Calculated properties

## monoclinic NaLa2Ga3GeAs4O2 (P2_1/m)
hybrid DFT (HSE06) results
volume per atom: 21.9 Å3/atom

## monoclinic Ba2AgReN4 (P2_1/m)
DFT (r2SCAN) results
volume per atom: 18.2 Å3/atom